Calculated properties

Q: What does r2SCAN with spin–orbit coupling give for C2H3KN10O3 (P21/c)?
A: The spin splitting ΔE$_{VB}$ is 0.00 meV, the coefficient α of the SOC-induced valence-band spin splitting is 0.00 eV Å, the conduction band spin-splitting energy is 0.00 meV and the linear spin-splitting coefficient of the conduction band is 0.00 eV Å.

Task: estimate the r2SCAN with spin–orbit coupling result for C14H10Cl2N2O (P-1).
Answer: spin splitting ΔE$_{VB}$ 0.00 meV, coefficient α of the SOC-induced valence-band spin splitting 0.00 eV Å, conduction band spin-splitting energy 0.00 meV and linear spin-splitting coefficient of the conduction band 0.00 eV Å

Task: estimate the r2SCAN with spin–orbit coupling result for C19H15BBrNO2 (P-1).
Answer: spin splitting ΔE$_{VB}$ 0.00 meV, coefficient α of the SOC-induced valence-band spin splitting 0.00 eV Å, conduction band spin-splitting energy 0.00 meV and linear spin-splitting coefficient of the conduction band 0.00 eV Å

Task: estimate the r2SCAN with spin–orbit coupling result for Ge2SeI2 (R-3m).
Answer: spin splitting ΔE$_{VB}$ 0.00 meV, coefficient α of the SOC-induced valence-band spin splitting 0.00 eV Å, conduction-band spin-orbit splitting Δ$_{SO}$ 0.29 eV, conduction band spin-splitting energy 0.00 meV and linear spin-splitting coefficient of the conduction band 0.00 eV Å

Task: estimate the r2SCAN with spin–orbit coupling result for PbLa3O6 (R-3).
Answer: spin splitting ΔE$_{VB}$ 0.00 meV, coefficient α of the SOC-induced valence-band spin splitting 0.00 eV Å, conduction band spin-splitting energy 0.00 meV and linear spin-splitting coefficient of the conduction band 0.00 eV Å

Q: What does r2SCAN with spin–orbit coupling give for C$_5$H$_9$FN$_2$O$_3$ (P2$_1$2$_1$2$_1$, orthorhombic)?
A: The spin splitting ΔE$_{VB}$ is 2 meV and the conduction band spin-splitting energy is 0.00 meV.

Task: estimate the r2SCAN with spin–orbit coupling result for Ba$_4$P$_4$Si (P$\bar{4}$3n, cubic).
Answer: spin splitting ΔE$_{VB}$ 0.00 meV and conduction band spin-splitting energy 0.00 meV

Task: estimate the r2SCAN with spin–orbit coupling result for Ba$_2$Li$_2$O$_{40}$P$_{12}$Pb$_7$ (P$\bar{1}$, triclinic).
Answer: spin splitting ΔE$_{VB}$ 0.00 meV, coefficient α of the SOC-induced valence-band spin splitting 0.00 eV Å, conduction band spin-splitting energy 0.00 meV and linear spin-splitting coefficient of the conduction band 0.00 eV Å

Q: What does r2SCAN with spin–orbit coupling give for Ba$_2$FO$_3$Sc (I4mm, tetragonal)?
A: The spin splitting ΔE$_{VB}$ is 0.00 meV and the conduction band spin-splitting energy is 0.00 meV.

Q: What does r2SCAN with spin–orbit coupling give for NaLu(SO4)2 (P21/m)?
A: The spin splitting ΔE$_{VB}$ is 0.00 meV, the coefficient α of the SOC-induced valence-band spin splitting is 0.00 eV Å, the conduction band spin-splitting energy is 0.00 meV and the linear spin-splitting coefficient of the conduction band is 0.00 eV Å.

Q: What does r2SCAN with spin–orbit coupling give for CsCuO$_2$ (Cmcm, orthorhombic)?
A: The spin splitting ΔE$_{VB}$ is 0.00 meV, the coefficient α of the SOC-induced valence-band spin splitting is 0.00 eV Å, the conduction band spin-splitting energy is 0.00 meV and the linear spin-splitting coefficient of the conduction band is 0.00 eV Å.

Task: estimate the r2SCAN with spin–orbit coupling result for H$_3$O$_8$P$_2$Rb$_3$ (C2/m, monoclinic).
Answer: spin splitting ΔE$_{VB}$ 0.00 meV, coefficient α of the SOC-induced valence-band spin splitting 0.00 eV Å, conduction band spin-splitting energy 0.00 meV and linear spin-splitting coefficient of the conduction band 0.00 eV Å

Q: What does r2SCAN with spin–orbit coupling give for Br$_4$CsRbZn (P2$_1$/m, monoclinic)?
A: The spin splitting ΔE$_{VB}$ is 0.00 meV, the coefficient α of the SOC-induced valence-band spin splitting is 0.00 eV Å, the conduction band spin-splitting energy is 0.00 meV and the linear spin-splitting coefficient of the conduction band is 0.00 eV Å.

Task: estimate the r2SCAN with spin–orbit coupling result for Br$_5$CuK$_2$Mg (Cmc2$_1$, orthorhombic).
Answer: spin splitting ΔE$_{VB}$ 20 meV, coefficient α of the SOC-induced valence-band spin splitting 0.24 eV Å and conduction band spin-splitting energy 0.00 meV

Q: What does r2SCAN with spin–orbit coupling give for karrooite (MgTi2O5) (Cmcm)?
A: The spin splitting ΔE$_{VB}$ is 0.00 meV, the coefficient α of the SOC-induced valence-band spin splitting is 0.00 eV Å, the conduction band spin-splitting energy is 0.00 meV and the linear spin-splitting coefficient of the conduction band is 0.00 eV Å.

Task: estimate the r2SCAN with spin–orbit coupling result for pyroxene-type BiGaO$_3$.
Answer: spin splitting ΔE$_{VB}$ 0.00 meV, coefficient α of the SOC-induced valence-band spin splitting 0.00 eV Å, conduction band spin-splitting energy 0.00 meV and linear spin-splitting coefficient of the conduction band 0.00 eV Å